Simulation summary

Calculations on Ga on Al's site next to Hf on Al's site in alpha-Al2O3 [R-3c] (charge 0, spin 1/2, about C3 symmetry, nucleus: Al with 6 O at 1.80 to 2.00 Å, 2.91 Å from the atom with the most spin, mean of 3 alike) with DD-PBE0 on HSE06 geometries (remark: this charge is never the stable one) yield a quadrupole coupling eQVzz/h of ²⁷Al of -4.29 MHz and a net spin on the atom (in its Voronoi cell) of -0.001 electrons.
Calculations on Y at the Al position (Y_Al) in 2H-AlN (charge +1, spin 1/2, about Cs symmetry, nucleus: Al with 4 N at 1.85 to 1.96 Å, 1.96 Å from the atom with the most spin) with PBEsol on HSE06 geometries yield a quadrupole coupling eQVzz/h of ²⁷Al of 9.66 MHz and a net spin on the atom (in its Voronoi cell) of 0.001 electrons.